DFT results

## CH₃C(O)O + O → CH₂C(O)O + OH reaction with all species adsorbed on Ru(10-15)
harmonic transition-state theory on optB88-vdW//rev-vdW-DF2 results
remark: the same calculation in rev-vdW-DF2 missed its lab check on barriers; the barrier may be too low, as DFT didn't follow the whole path
log10(kf/s⁻¹) at 200 °C, per site at unit coverages: -6.6
log10(kf/s⁻¹) at 300 °C, per site at unit coverages: -3.5
log10(kf/s⁻¹) at 400 °C, per site at unit coverages: -1.2
base-10 logarithm of the per-site reverse rate constant in s⁻¹ at 300 °C and unit coverages: 2.9

## surface dissociation step CHNH* + * → CNH* + H* on Ni/Si-terminated NiSi(111)
harmonic transition-state theory on r²SCAN+rVV10//rev-vdW-DF2 results
remark: the same calculation in rev-vdW-DF2 missed its lab check on barriers
log10 of the forward rate coefficient in s⁻¹ at 200 °C: -1.9
log10 of the forward rate coefficient in s⁻¹ at 300 °C: 0.8
log10 of the forward rate coefficient in s⁻¹ at 400 °C: 2.7
base-10 logarithm of the per-site reverse rate constant in s⁻¹ at 300 °C and unit coverages: 2.3